DFT results

Ca2 Ga1 Ir2 Sn3 (space group Cm, #8)
functional: r2SCAN
bulk modulus B: 81 GPa